| Compound | Symmetry | Method | Remark | Result |
|---|---|---|---|---|
| CuSn(OH)6 | #2 | r²SCAN+rVV10 | - | modulus of rigidity 39 GPa; E 100 GPa |
| NiMnTi2N4 | P4/mmm | r2SCAN meta-GGA | - | largest local moment 3.31 μB; μ0M 0.00 T; absolute value of the spin polarization at EF 0.00 % |
| Ta6Co6Si | #166 | the RPA on formation and cohesion (on r²SCAN's orbitals) | from ferromagnetic hcp Co | ΔEf^RPA -0.33 eV atom⁻¹ |
| rhombohedral silver fulminate (AgCNO) | - | HSE06 hybrid DFT | - | theoretical Eg (direct) 4.32 eV; theoretical band-gap energy (incl. SOC) 4.30 eV |
| Mn4OsIr2Ga(113) slab | #123 | r2SCAN meta-GGA | - | workfunction 4.58 eV |
| YSc2Ge | #140 | r2SCAN meta-GGA | - | largest local moment 0.66 μB; μ0M 0.33 T; absolute value of the spin polarization at EF 71 %; min(E_non-FM) − EFM 36 meV per magnetic atom |
| In2Ta2O5 | #12 | r2SCAN meta-GGA | - | formation energy from the elements -2.07 eV atom⁻¹ |
| Mo2CoNiPt3 | Cm | r2SCAN meta-GGA | - | largest local moment 1.85 μB; μ0M 0.00 T; absolute value of the spin polarization at EF 0.00 %; min(E_non-FM) − EFM -17 meV per magnetic atom |
| BaAuP(11-23) slab | #194 | r²SCAN+rVV10 | - | surface energy per unit area 0.85 J/m^2 |
| AgBi3 | #11 | r²SCAN+rVV10 | - | mass per unit volume 9.88 g/cm3; energy relative to competing phases 20 meV atom⁻¹; cohesive energy (E_coh) 2.68 eV atom⁻¹; DOS at the Fermi level 0.17 per eV per atom |
| NbPt3Si | Cmcm | r2SCAN meta-GGA | - | mass per unit volume 14.97 g/cm3; energy relative to competing phases 186 meV atom⁻¹; cohesive energy (E_coh) 6.23 eV atom⁻¹; DOS at the Fermi level 0.44 per eV per atom |
| Mo2Mn4Zn3Ga2Al2B2 | Cmmm | r2SCAN meta-GGA | - | formation energy from the elements -0.23 eV atom⁻¹ |